Simulation summary

According to revTPSS, TlPbIBr₂ in Cmc2₁ (remark: doubtful: it includes the strain energy of another functional's geometry) has an energy of formation of -0.9 eV/atom.
According to Stillinger-Weber (force field), CdZn₄S₂Te₃ in Cm has a volume of 26 Å³/atom.
According to DFT (PBEsol), Ta₇Ni in I4/mmm (at 1.5 gigapascals) has a volume of 17 Å³/atom.
According to r2SCAN meta-GGA, Zr₂Sn in P6₃/mmc has an energy of formation of -0.5 eV/atom.
At the DFT (PBEsol) level, SrAg₃Al₂ in P6/mmm (-1.5% [0001] uniaxial strain) shows a volume of 20 Å³/atom.
According to r2SCAN meta-GGA, Fe₂Pt₃Pd₂ in C2/m (uud spin arrangement) has a net moment of 0.3 μB/atom.
According to MACE-MPA-0 (machine-learned potential), Rb₂KCu₃P₂ in R3̄m (remark: without LO-TO splitting) has a top optical phonon of 354 cm-1.
At the HSE12 level, CS₂ in R3̄c shows a calculated smallest direct gap of 4.589 eV.
At the optB88-vdW level, Ca2Al2Te5 in P-3m1 shows a calculated band gap of 0.4 eV.
At the DFT (PBEsol) level, RhNiAgRu₃ in Amm2 shows a volume of 14 Å³/atom.
According to PET-OMAD-S (machine-learned potential), In₄GaP₂As₃ in Cm has an energy of formation of -0.2 eV/atom.
According to DFT (PBEsol), FeMnPtAu5 in Pmm2 has a density of states within about 0.2 eV of the Fermi level of 0.652 states/eV per atom, a spin polarisation near the Fermi level of -56.74 %, a shear modulus (Hill average) of 36.39 GPa, a Young's modulus (Hill average) of 101.9 GPa, a largest spin moment on one atom of 3.870 μB and a Poisson's ratio (Hill average) of 0.400.
According to HISS, IrCo₆Ni₅ in Cmmm (+4.5% [001] uniaxial strain) has a calculated band gap of 0.0 eV.
According to HSE06 hybrid DFT, LiNbFeSn in F4̄3m has a calculated band gap of 1.2 eV.
At the HSE06 hybrid DFT level, YRu₃AlBi in P6̄m2 shows a net moment of 0.2 μB/atom.
According to HISS, Mg₄PdAg₂ in R3̄m has a density of states within about 0.2 eV of the Fermi level of 0.306 states/eV per atom.